Task: estimate the r2SCAN meta-GGA result for MgB$_{4}$ON$_{4}$ in #156.
Answer: formation enthalpy -1.44 eV per atom

Q: What does r2SCAN meta-GGA give for Ti$_{5}$MnSb$_{2}$ in #140?
A: The formation enthalpy is -0.45 eV per atom.

Q: What does r2SCAN meta-GGA give for FeCo$_{2}$Al$_{8}$ in #71?
A: The formation enthalpy is -0.28 eV per atom.

Task: estimate the r²SCAN+rVV10 result for Lu$_{2}$SnO$_{4}$ in #19.
Answer: formation enthalpy -3.08 eV per atom

Task: estimate the r2SCAN meta-GGA result for Mn$_{4}$GaGe in #187.
Answer: formation enthalpy -0.17 eV per atom

Q: What does r2SCAN meta-GGA give for Co$_{13}$Pt$_{3}$ in #44?
A: The formation enthalpy is -0.06 eV per atom.

Q: What does r2SCAN meta-GGA give for Ba$_{3}$SrHf$_{2}$Re$_{2}$O$_{12}$ in #224?
A: The formation enthalpy is -2.98 eV per atom.

Task: estimate the r2SCAN meta-GGA result for Ba$_{2}$CaC$_{6}$O$_{6}$N$_{6}$ in #148.
Answer: formation enthalpy -1.38 eV per atom

Q: What does r²SCAN+rVV10 give for RhVS$_{4}$ in #7?
A: The formation enthalpy is -0.76 eV per atom.

Q: What does r²SCAN+rVV10 give for GeSbSe in #164?
A: The formation enthalpy is -0.10 eV per atom.

Task: estimate the r²SCAN+U+rVV10 result for Ba8CaCdSc2Ru2Mo2O24 in Pmm2.
Answer: formation enthalpy -2.80 eV per atom

Q: What does r2SCAN meta-GGA give for NbN in P-62m?
A: The formation enthalpy is -1.34 eV per atom.
Experiment gives NbN (phase not stated) a formation enthalpy of -237.7 kJ/mol (298 K).

Q: What does r²SCAN+rVV10 give for MgWMo$_{2}$Se$_{6}$ in #44?
A: The formation enthalpy is -0.69 eV per atom.

Task: estimate the r²SCAN+rVV10 result for SiTe4 in C2/m (no spin).
Answer: formation enthalpy 0.03 eV per atom

Task: estimate the r2SCAN meta-GGA result for BaCaSn$_{2}$Sb$_{4}$ in #11.
Answer: formation enthalpy -0.59 eV per atom

Q: What does r2SCAN meta-GGA give for Pd3Te2 in Cmcm?
A: The formation enthalpy is -0.34 eV per atom.

Q: What does r2SCAN meta-GGA give for L12-ordered Fe$_{3}$Au?
A: The formation enthalpy is 0.10 eV per atom.

Task: estimate the r²SCAN+U result for Ni$_{3}$IrO$_{5}$ in #2.
Answer: formation enthalpy -1.02 eV per atom

Q: What does r²SCANh give for Sr$_{3}$Ga$_{4}$O$_{6}$S$_{3}$ in #149?
A: The formation enthalpy is -2.21 eV per atom.

Q: What does r²SCAN+rVV10 give for BiGa$_{2}$O$_{5}$ in #14?
A: The formation enthalpy is -1.74 eV per atom.

Task: estimate the r2SCAN meta-GGA result for MnPd8 in C2/m.
Answer: formation enthalpy -0.18 eV per atom

Q: What does r²SCAN+rVV10 give for InGeSe in #166?
A: The formation enthalpy is -0.43 eV per atom.

Q: What does r2SCAN meta-GGA give for Mo$_{3}$B in #10?
A: The formation enthalpy is -0.24 eV per atom.

Task: estimate the r²SCAN+rVV10 result for CoAl$_{2}$Se$_{4}$ in #113.
Answer: formation enthalpy -0.77 eV per atom

Q: What does r²SCAN+U give for CuNi$_{2}$PtO$_{5}$ in #2?
A: The formation enthalpy is -0.89 eV per atom.

Task: estimate the r2SCAN meta-GGA result for Sr$_{3}$YAs$_{3}$ in #161 (no spin).
Answer: formation enthalpy -1.48 eV per atom

Task: estimate the r²SCAN+rVV10 result for Ni$_{3}$TiTe$_{5}$ in #11.
Answer: formation enthalpy -0.36 eV per atom

Q: What does r²SCAN+U give for TiV2O4 in Pnma?
A: The formation enthalpy is -2.62 eV per atom.

Q: What does r2SCAN meta-GGA give for ScZn$_{2}$Ga in #62?
A: The formation enthalpy is -0.45 eV per atom.

Task: estimate the r2SCAN meta-GGA result for SrSb$_{2}$Te$_{4}$ in #139.
Answer: formation enthalpy -0.54 eV per atom

Q: What does r2SCAN meta-GGA give for LiScP in #189?
A: The formation enthalpy is -1.09 eV per atom.

Q: What does r2SCAN meta-GGA give for GeTaO$_{4}$ in #63?
A: The formation enthalpy is -2.43 eV per atom.